{"formula": "Zr2Zn2Al", "sg": "#127", "xc": "r²SCAN", "net moment [μB/atom]": 0.00}